First-principles data

1. RbMnNpBr6 in P-31c: r2SCAN+U+rVV10 magnetic moment per atom 0.0 μ_B/atom
2. Cu3GeSe4 in I-42m: r2SCAN barycentre of the filled part of the Se 4p band referenced to the Fermi energy -3.59 eV
3. TlRuO4Cl in C2/m: r2SCAN+rVV10 zz component of the Cl electric-field-gradient tensor in its principal axis system 13.0 ×10²¹ V/m², EFG asymmetry parameter η at the Cl site 0.65, size of the Cl NMR quadrupolar coupling CQ 25.6 MHz, highest-frequency Cl NQR line 13.7 MHz
4. MgOsO4 in Cmmm: r2SCAN average Bader charge of Mg 1.77 e, average Bader charge of Os 2.56 e, average Bader charge of O -1.08 e
5. VRh2Ir in Ama2: r2SCAN density of states at the Fermi level with spin-orbit coupling 0.49 per eV per atom, cohesive energy including spin-orbit coupling 5.86 eV per atom
6. Hf2Ti4Sn3N3 in C2/c: r2SCAN Hf 5d projected DOS at the Fermi level (states/eV per Hf atom) 0.53, Ti 3d projected DOS at the Fermi level (states/eV per Ti atom) 1.18, Sn 5s projected DOS at the Fermi level (states/eV per Sn atom) 0.035, Sn 5p projected DOS at the Fermi level (states/eV per Sn atom) 0.20, N 2p projected DOS at the Fermi level (states/eV per N atom) 0.077
7. Y3Rh2Ir7 in R-3m: r2SCAN Y 4d electron count per atom (filled states) 2.0, barycentre of the filled part of the Y 4d band referenced to the Fermi energy -2.85 eV, Rh 4d electron count per atom (filled states) 8.3, barycentre of the filled part of the Rh 4d band referenced to the Fermi energy -2.69 eV, Ir 5d electron count per atom (filled states) 7.9, barycentre of the filled part of the Ir 5d band referenced to the Fermi energy -3.15 eV
8. V3Ni6Ga in P21/m: r2SCAN average Bader charge of V 0.88 e, average Bader charge of Ni -0.50 e, average Bader charge of Ga 0.33 e